With LAK on r2SCAN geometries, we obtain for a Zn atom (neighbours O at 1.86, 1.96 and 2.13 Å; H at 1.67 Å; nearest metal Ga at 2.68 Å; 1.67 Å from the defect) at interstitial H (charge 0; as H on metal; nearest metals Zn at 1.7 Å, Zn at 1.7 Å, Zn at 3.3 Å, Ga at 3.4 Å and In at 3.5 Å) in amorphous phase of In-Ga-Zn-O with 1:1:4 cation stoichiometry (remark: a learned potential made the glass; the structure isn't a minimum in HSE06; this form is never the stable one in HSE06) a local s spin magnetization inside the PAW sphere of -0.001 electrons, a p component of the local spin magnetization in the PAW sphere of 0.023 electrons and a d-orbital spin population in the atom's PAW sphere of 0.044 electrons.
With r2SCAN+rVV10, we obtain for Ca-Sn co-doped wurtzite AlN with 8.33% Ca and 8.33% Sn on the cation sites (no applied stress, one SQS realization with cell contents Al<sub>40</sub>Ca<sub>4</sub>Sn<sub>4</sub>N<sub>48</sub>) an ECN(N) of 3.7 and an average bond length of N of 1.917 Å.